Calculated properties

At the r2SCAN+rVV10 level, bis(acetylacetonato)dicarbonylruthenium adsorbed on clean TiN (100) facet (surface cell area 1.78 nm²) (remark: the adsorbed molecule has a nearly broken bond) shows a shortest distance from the molecule's O to the surface's Ti of 2.00 Å, an elongation of the molecule's most stretched Ru-O bond on adsorption of 87 % and a net Bader charge of the adsorbed molecule of -1.67 e.